Calculated properties

A (100) slab of HfO$_{2}$ (space group P4$_{2}$/nmc, tetragonal) (t$_{film}$ = 7.1 Å) was studied in revPBE, where its electron affinity equals 1.96 eV. In experiments on HfO2 (phase not stated), the electron affinity is 2.7 eV.
ZrHfS$_{4}$ (space group P2/m, monoclinic) was studied in GLLB-SC, where its calculated smallest direct gap equals 1.827 eV.